Formula & System & Method & Remark & Result \\
\hline
HI* + Cl* → HCl* + I* over Mo(110) at an Cl precoverage of 8.9 per nm² & in-plane cell area 1.12 nm² & r²SCAN+rVV10//rev-vdW-DF2 & the same calculation in rev-vdW-DF2 missed its lab check on clean surfaces' barriers; the layer rearranges into a higher form than its reference, and a lower one may exist & reverse activation barrier from the separately adsorbed products 0.92 eV \\
bond-breaking step RuO4* → RuO3* + oxygen adatom on ruthenium (0001) with a preadsorbed CO density of 7.9 nm⁻² & in-plane cell area 1.02 nm² & RPBE//rev-vdW-DF2 & the top lies below the separated reactants or products & reverse activation barrier from the separately adsorbed products 0.77 eV; transition-state level on the energy profile, with the gas-phase reactant as zero -0.42 eV \\
the reaction CO2* → CO* + O* on Si-terminated tetragonal MoSi2(112) precovered with 12.1 O per nm² & 1.24 nm² cell & optB88-vdW//rev-vdW-DF2 & the same calculation in rev-vdW-DF2 missed its lab check on clean surfaces' barriers; the surface itself rearranges; the layer rearranges into a higher form than its reference, and a lower one may exist; the layer has a lower arrangement that the search missed; the barrier may be too high, as the path starts above the reactants' lowest state; may include a further rebuilding of the surface & reverse activation barrier from the separately adsorbed products 1.17 eV \\